[r2SCAN] Ga2Pt3 (P6_3/mmc): ω_p = 2.39 eV, root-mean-square Fermi velocity = 5.50 ×10⁵ m/s, interconnect figure of merit ρλ = 52.3 ×10⁻¹⁶ Ω m², minimum plasma frequency = 2.32 eV, highest plasma frequency ω_p in any direction = 2.52 eV, figure of merit ρλ along the optimal transport axis = 47.6 ×10⁻¹⁶ Ω m²
[r2SCAN] Al2AgLa (Cmcm): DOS at E_F = 0.61 per eV per atom
[r2SCAN] Pt8LaSrB2 (P6/mmm): number of 5d electrons per lanthanum atom in filled states = 2.0, occupied La 5d band centre relative to E_F = -4.04 eV, number of 4f electrons per lanthanum atom in filled states = 0.2, occupied La 4f band centre relative to E_F = -3.03 eV, number of 5d electrons per platinum atom in filled states = 9.0, occupied Pt 5d band centre relative to E_F = -3.41 eV
[r2SCAN] La2AgAl3Ge4 (P-4m2): rigidity modulus = 22.5 GPa, Young's modulus E = 61.4 GPa, Poisson's coefficient ν = 0.37, ρ = 5.93 g cm⁻³, bulk modulus of elasticity = 76.7 GPa, universal anisotropy factor A_U = 2.6
[r2SCAN] AgCs2P2O7 (Cc): ΔH_f = -2.08 eV per atom
[r²SCAN+rVV10] C4H6LiN3O6 (P-1): average Bader volume per Li atom = 3.2 Å3, average Bader volume per C atom = 6.3 Å3, average Bader volume per O atom = 16.2 Å3, average Bader volume per N atom = 12.7 Å3, average Bader volume per H atom = 1.9 Å3
[r2SCAN] Ga3NiBa4 (Pmm2): DOS at E_F = 0.73 per eV per atom
[r2SCAN] In3Rh2Y2 (C2/m): number of 4d electrons per yttrium atom in filled states = 1.9, occupied Y 4d band centre relative to E_F = -2.37 eV, number of 4d electrons per rhodium atom in filled states = 8.4, occupied Rh 4d band centre relative to E_F = -2.41 eV, number of 5s electrons per indium atom in filled states = 1.1, occupied In 5s band centre relative to E_F = -6.22 eV